Calculated properties

When zinc-blende mercury selenide (-1.2% equibiaxial strain in (111)) is calculated with DFT (LDA), the energy relative to the unstrained cell is 2.229 meV/atom and the mean in-plane stress, positive in tension is -1.065 GPa.

When Ga2AsSb (Pmm2) (+2.4% biaxial strain in the (100) plane) is calculated with DFT-PBE, the energy relative to the unstrained cell is 10.46 meV/atom and the mean in-plane stress, positive in tension is 2.552 GPa.

When GeSiC2 (R3m) (+0.5% equibiaxial strain in (11-20)) is calculated with optB88-vdW, the energy relative to the unstrained cell is 0.836 meV/atom and the mean in-plane stress, positive in tension is 2.352 GPa.

We ran rigid-ion Morse (force field) on ZnSnO3 (R3c) (-1.2% biaxial strain in the (0001) plane) and found that its energy relative to the unstrained cell is 3.378 meV/atom and its mean in-plane stress, positive in tension is -4.161 GPa.